formula & space group & functional & result \\
\hline
BiNa$_2$CsCl$_6$ & #146 & r²SCAN+rVV10 & mean atoms-in-molecules (AIM) charge on Cs 0.88 e; mean atoms-in-molecules (AIM) charge on Na 0.88 e; mean atoms-in-molecules (AIM) charge on Bi 1.75 e; mean atoms-in-molecules (AIM) charge on Cl -0.73 e \\
In$_4$CdSb$_4$S & #160 & r²SCAN+rVV10 & mean atoms-in-molecules (AIM) charge on Cd 0.76 e; mean atoms-in-molecules (AIM) charge on In 0.57 e; mean atoms-in-molecules (AIM) charge on Sb -0.52 e; mean atoms-in-molecules (AIM) charge on S -0.95 e \\
GaFe$_5$Ta$_2$B$_2$ & #127 & r2SCAN & mean atoms-in-molecules (AIM) charge on Ta 1.32 e; mean atoms-in-molecules (AIM) charge on Fe -0.19 e; mean atoms-in-molecules (AIM) charge on Ga -0.07 e; mean atoms-in-molecules (AIM) charge on B -0.80 e \\
MgAu2Zn & Fm-3m & r2SCAN & mean atoms-in-molecules (AIM) charge on Mg 1.64 e; mean atoms-in-molecules (AIM) charge on Au -1.07 e; mean atoms-in-molecules (AIM) charge on Zn 0.50 e \\
ZnNiCaSi$_2$ & #119 & r2SCAN & mean atoms-in-molecules (AIM) charge on Ca 1.37 e; mean atoms-in-molecules (AIM) charge on Ni -0.41 e; mean atoms-in-molecules (AIM) charge on Zn 0.03 e; mean atoms-in-molecules (AIM) charge on Si -0.49 e \\
Sn$_4$Pd$_3$MnSr$_2$ & #115 & r2SCAN & mean atoms-in-molecules (AIM) charge on Sr 1.42 e; mean atoms-in-molecules (AIM) charge on Mn 0.42 e; mean atoms-in-molecules (AIM) charge on Pd -0.94 e; mean atoms-in-molecules (AIM) charge on Sn -0.11 e \\
Pd$_3$Mg$_2$ & #12 & r2SCAN & mean atoms-in-molecules (AIM) charge on Mg 1.59 e; mean atoms-in-molecules (AIM) charge on Pd -1.06 e \\
VNbCrO$_6$ & #102 & r²SCAN+U & mean atoms-in-molecules (AIM) charge on Cr 1.93 e; mean atoms-in-molecules (AIM) charge on Nb 2.91 e; mean atoms-in-molecules (AIM) charge on V 2.24 e; mean atoms-in-molecules (AIM) charge on O -1.18 e \\
HfTi4Zn5 & P4/mmm & r2SCAN & mean atoms-in-molecules (AIM) charge on Hf 1.04 e; mean atoms-in-molecules (AIM) charge on Ti 1.08 e; mean atoms-in-molecules (AIM) charge on Zn -1.07 e \\
C$_{11}$H$_{10}$BrN$_3$O & #2 & r²SCAN+rVV10 & mean atoms-in-molecules (AIM) charge on C 0.19 e; mean atoms-in-molecules (AIM) charge on H 0.08 e; mean atoms-in-molecules (AIM) charge on O -1.20 e; mean atoms-in-molecules (AIM) charge on N -0.55 e; mean atoms-in-molecules (AIM) charge on Br -0.08 e \\
InPt$_6$Pd$_5$ & #71 & r2SCAN & mean atoms-in-molecules (AIM) charge on Pd 0.08 e; mean atoms-in-molecules (AIM) charge on Pt -0.25 e; mean atoms-in-molecules (AIM) charge on In 1.09 e \\
Sr$_6$P$_2$NS & #14 & r²SCAN+rVV10 & mean atoms-in-molecules (AIM) charge on Sr 1.34 e; mean atoms-in-molecules (AIM) charge on P -2.17 e; mean atoms-in-molecules (AIM) charge on N -2.04 e; mean atoms-in-molecules (AIM) charge on S -1.64 e \\
Pt$_2$Mg$_3$ & #164 & r2SCAN & mean atoms-in-molecules (AIM) charge on Mg 1.57 e; mean atoms-in-molecules (AIM) charge on Pt -2.35 e \\
Rh$_5$Th$_2$Ge$_2$ & #123 & r2SCAN & mean atoms-in-molecules (AIM) charge on Th 1.84 e; mean atoms-in-molecules (AIM) charge on Rh -0.71 e; mean atoms-in-molecules (AIM) charge on Ge -0.06 e \\
In$_2$NiSr$_8$ & #12 & r2SCAN & mean atoms-in-molecules (AIM) charge on Sr 0.89 e; mean atoms-in-molecules (AIM) charge on Ni -2.23 e; mean atoms-in-molecules (AIM) charge on In -2.46 e \\
ZrK$_2$F$_6$ & #63 & r2SCAN & mean atoms-in-molecules (AIM) charge on K 0.90 e; mean atoms-in-molecules (AIM) charge on Zr 2.88 e; mean atoms-in-molecules (AIM) charge on F -0.78 e \\
TaSnSb & Fddd & r2SCAN & mean atoms-in-molecules (AIM) charge on Ta 0.70 e; mean atoms-in-molecules (AIM) charge on Sn -0.25 e; mean atoms-in-molecules (AIM) charge on Sb -0.45 e \\
Zn$_2$Ni$_9$Sc & #123 & r2SCAN & mean atoms-in-molecules (AIM) charge on Sc 1.50 e; mean atoms-in-molecules (AIM) charge on Ni -0.23 e; mean atoms-in-molecules (AIM) charge on Zn 0.31 e \\
Ga$_3$Rh$_8$Mn$_4$Ge & #166 & r2SCAN & mean atoms-in-molecules (AIM) charge on Mn 0.87 e; mean atoms-in-molecules (AIM) charge on Rh -0.68 e; mean atoms-in-molecules (AIM) charge on Ga 0.54 e; mean atoms-in-molecules (AIM) charge on Ge 0.36 e \\
Sr-Rh-Pd compound Sr$_{6}$RhPd & C2/m, No. 12 & r²SCAN+rVV10 & mean atoms-in-molecules (AIM) charge on Sr 0.86 e; mean atoms-in-molecules (AIM) charge on Rh -2.85 e; mean atoms-in-molecules (AIM) charge on Pd -2.31 e \\
C$_{10}$H$_{24}$GaN$_3$ & #2 & r²SCAN+rVV10 & mean atoms-in-molecules (AIM) charge on N -1.10 e; mean atoms-in-molecules (AIM) charge on H 0.01 e; mean atoms-in-molecules (AIM) charge on Ga 1.33 e; mean atoms-in-molecules (AIM) charge on C 0.18 e \\
RuFe$_8$Mo$_3$ & #156 & r2SCAN & mean atoms-in-molecules (AIM) charge on Mo 0.40 e; mean atoms-in-molecules (AIM) charge on Fe -0.09 e; mean atoms-in-molecules (AIM) charge on Ru -0.52 e \\
MoTaBa$_2$N$_5$ & #36 & r2SCAN & mean atoms-in-molecules (AIM) charge on Ba 1.48 e; mean atoms-in-molecules (AIM) charge on Ta 2.41 e; mean atoms-in-molecules (AIM) charge on Mo 2.14 e; mean atoms-in-molecules (AIM) charge on N -1.50 e \\
Cr$_2$Ti$_3$NbP$_6$O$_{24}$ & #1 & r²SCAN+U & mean atoms-in-molecules (AIM) charge on Cr 1.58 e; mean atoms-in-molecules (AIM) charge on Ti 2.18 e; mean atoms-in-molecules (AIM) charge on Nb 2.94 e; mean atoms-in-molecules (AIM) charge on P 3.90 e; mean atoms-in-molecules (AIM) charge on O -1.50 e \\